Calculated properties

KMnGaAs$_2$ (No. 119)
functional: DFT-r2SCAN
theoretical band gap: 0.65 eV